1. monoclinic HfO2, C at the O position paired with an interstitial H atom, oxygen site having 4 hafnium neighbours, mean distance 2.20 Å, excess of spin-up over spin-down worth 1 μB at charge 0 and 0 μB at charge -1, charge 0 relaxed to a metastable form: r2SCAN (remark: one charge is never the lowest (negative U); such values missed their lab check) emission width at 0 K (electron capture at charge 0) 0.51 eV
2. beta-Si3N4 in P63/m, Cd on Si's site, net spin 1 μB at charge -1 and 0 μB at charge -2: DD-r²SCAN (remark: such values missed their lab check) emission width at 0 K (electron capture at charge -1) 0.62 eV, emission width at 0 K (hole capture at charge -2) 0.56 eV
3. hexagonal GaN, interstitial O atom, μ_tot(q = -1) = 1 μB, μ_tot(q = -2) = 0 μB, q = -2 in a metastable atomic configuration: HSE06 (remark: one charge is never the lowest (negative U); such values missed their lab check) emission width at 0 K (hole capture at charge -2) 0.45 eV
4. 4H-SiC, Mo at the Si position, Si(k) site, total magnetization 1 μ_B (q = +1) and 2 μ_B (q = 0): DD-r²SCAN (remark: such values missed their lab check) emission width at 0 K (electron capture at charge +1) 0.40 eV, emission width at 0 K (hole capture at charge 0) 0.40 eV